First-principles data

Formula & System & Theory & Remark & Magnetic moment within the departing fragment's atomic spheres (at 93.62 fs) [μB] & Magnetic moment within the departing fragment's atomic spheres (at 117.09 fs) [μB] & Magnetic moment within the departing fragment's atomic spheres (at 146.97 fs) [μB] & Magnetic moment within the departing fragment's atomic spheres (at 177.29 fs) [μB] & Magnetic moment within the departing fragment's atomic spheres (at 209.41 fs) [μB] & Magnetic moment within the departing fragment's atomic spheres (at 268.2 fs) [μB] \\
\hline
initially clean Al(100) surface with F at a coverage of 9.4 × 10¹⁴ cm⁻² & recoil ejection of AlF from the surface, 10.63 eV recoil of AlF as a whole along the outward surface normal, 4 Al-F bonds to the surface, Al 2.09 Å below the highest atom, 1.27 nm² cell, 0 K, single trajectory, departing fragment = kicked atoms plus any ligands still attached, minus any atoms that broke away & r²SCAN molecular dynamics & may be off, as the trajectory didn't conserve energy well & 0.27 & 0.31 & 0.30 & 0.26 & 0.28 & 0.28 \\